Computed values

compound; space group; method; mean Bader basin volume (La) [Å³]; mean Bader basin volume (Ni) [Å³]; mean Bader basin volume (Te) [Å³]
La2NiTe; R-3m; r2SCAN+rVV10; 24.6; 28.1; 40.5